DFT (PBE) gives In2GaAlO6 (P-6m2) (biaxially strained by -0.75% in the (0001) plane) a V/N of 11.5 Å^3/atom.